Simulation summary

Crystal	Space group	Case	Functional	Remark	Result
rock-salt HfN	Fm-3m, no. 225	-	PBE	-	density of states within about 0.2 eV of the Fermi energy 0.304 states/eV per atom; average vF 10.90 10⁵ m/s
PdNiGeSi	Pmn21	-	r2SCAN	doubtful	density of states within about 0.2 eV of the Fermi energy 0.263 states/eV per atom
AgAl3	-	(11-20)-oriented film, about 10 Å thick	PBEsol	-	density of states within about 0.2 eV of the Fermi energy 0.435 states/eV per atom
rock-salt TaC	Fm-3m	-	r2SCAN	-	density of states within about 0.2 eV of the Fermi energy 0.308 states/eV per atom; average vF 9.864 10⁵ m/s
Mo3Ag2(1 0 0)	C2/m, no. 12	13.6 Å film	rev-vdW-DF2	-	density of states within about 0.2 eV of the Fermi energy 0.705 states/eV per atom
tetragonal Pt2Si(1 0 0)	-	5.9 Å film	PBEsol	-	density of states within about 0.2 eV of the Fermi energy 0.369 states/eV per atom
3R-NbS2	R3m	sheet, 1 layer	PBEsol	-	density of states within about 0.2 eV of the Fermi energy 0.849 states/eV per atom
CaF2-type CoSi2(1 1 1)	-	12.2 Å film	PBEsol	-	density of states within about 0.2 eV of the Fermi energy 0.511 states/eV per atom
Sn2Si3CGe4(0 1 0)	Imm2, no. 44	6.0 Å film	r2SCAN	-	density of states within about 0.2 eV of the Fermi energy 0.384 states/eV per atom
WTi3C4(11-20)	R-3m, no. 166	7.6 Å film	PBEsol	-	density of states within about 0.2 eV of the Fermi energy 0.368 states/eV per atom
bcc Ra(1 1 0)	-	14.3 Å film	PBEsol	-	density of states within about 0.2 eV of the Fermi energy 1.061 states/eV per atom
Pd2Ni3	-	(100) film, about 7 Å thick ({211} on the underlying cubic axes), with Pt for the outermost Pd	PW91	-	density of states within about 0.2 eV of the Fermi energy 1.747 states/eV per atom; spin polarization around the Fermi energy -68.61 %; largest local spin magnetic moment μ_spin 0.799 Bohr magnetons
Fe2P-type Pt2Ge	P-62m	(10-10) surface, 11.8 Å film	r2SCAN	-	density of states within about 0.2 eV of the Fermi energy 0.299 states/eV per atom
rhombohedral perovskite LaCoO3(11-20)	-	5.4 Å film	PBEsol	doubtful	density of states within about 0.2 eV of the Fermi energy 0.555 states/eV per atom
fluorite-type NiSi2(1 1 0)	-	5.7 Å film	PBE	-	density of states within about 0.2 eV of the Fermi energy 0.509 states/eV per atom
CuBi2	I4/mcm	(101) surface, 11.0 Å film	LDA	doubtful	density of states within about 0.2 eV of the Fermi energy 0.466 states/eV per atom